Q: What does r2SCAN meta-GGA give for carbon trapped by the nitrogen vacancy in NbN (space group P-6m2, No. 187) (carbon with 6 Nb and 2 N in its coordination shell)?
A: The minimum C-Nb distance is 2.24 Å, the minimum C-N distance is 2.91 Å and the d(C–V_N) with the vacancy at the nearest ideal N site is 0.00 Å.